{"compound": "BiCaPt", "space_group": "F-43m", "method": "DFT-r2SCAN", "net moment [μB per atom]": 0.00}